| Compound | Functional | Remark | Change in surface stress (Δf) [N/m] |
|---|---|---|---|
| (111)-oriented silicon with 66.7% I and 33.3% H surface coverage at +1% strain | DFT-PBEsol | counted from the hydrogen-terminated face | -0.417 |